AgInSTe (space group I212121) was studied in rev-vdW-DF2, where its enthalpy of formation equals -0.32 eV per atom.
hexagonal MoWTaP₃ (space group No. 187) (ordered P6̄m2 structure with 0% unlike-atom pairs) was studied in r2SCAN meta-GGA, where its enthalpy of formation equals -0.71 eV per atom.
orthorhombic sodium metasilicate (space group No. 36) was studied in DFT (PBE) (remark: doubtful: it includes the strain energy of another functional's geometry), where its enthalpy of formation equals -2.32 eV per atom. When it is measured, the formation enthalpy is -360.4 kcal/mol, or -2.605 eV/atom (single crystal, 298 K).
An ultrathin sheet of BiSbTe₃ was studied in PET-OMAD-S (machine-learned potential), where its enthalpy of formation equals -0.15 eV per atom.
tetragonal MgSr₃O₄ (space group No. 123) was studied in DFT (PBE) (remark: doubtful: it includes the strain energy of another functional's geometry), where its enthalpy of formation equals -2.52 eV per atom.
Within r2SCAN meta-GGA, hexagonal InCaAs (space group No. 194) (remark: doubtful: it includes the strain energy of another functional's geometry) is found to have an enthalpy of formation of -0.51 eV per atom.
Within DFT (PBEsol), Pd4GeSi3 (space group Pm) is found to have an enthalpy of formation of -0.59 eV per atom.
Within DFT (PBE), tetragonal ordered AlSb₀.₅P₀.₅ (space group No. 115) is found to have an enthalpy of formation of -0.32 eV per atom.
Within PBE+U, orthorhombic In₄PdEu (space group No. 63) is found to have an enthalpy of formation of -0.47 eV per atom.
Within PET-OMat-S (machine-learned potential), trigonal InAl₂Y₃N₆ (space group No. 157) is found to have an enthalpy of formation of -1.13 eV per atom.
tetragonal B₂SbAs (space group No. 115) was studied in r2SCAN+D3(BJ)-ATM (remark: doubtful: it includes the strain energy of another functional's geometry), where its enthalpy of formation equals 0.17 eV per atom.
Within DFT (PBE), TaRuIrCo (space group Pmmm) is found to have an enthalpy of formation of -0.38 eV per atom.
Within DFT (PBEsol), orthorhombic GeSiCSn (space group No. 25) (remark: doubtful: it includes the strain energy of another functional's geometry) is found to have an enthalpy of formation of 0.42 eV per atom.
InGa3P4 (space group P-4m2) was studied in PET-OMat-S+D3(BJ) (machine-learned potential), where its enthalpy of formation equals -0.33 eV per atom.
orthorhombic TaMo₂TiTe₈ (space group No. 25) was studied in r2SCAN+rVV10, where its enthalpy of formation equals -0.40 eV per atom.
Within AM05, rhombohedral GaIn₂Li₄As (space group No. 166) is found to have an enthalpy of formation of -0.30 eV per atom.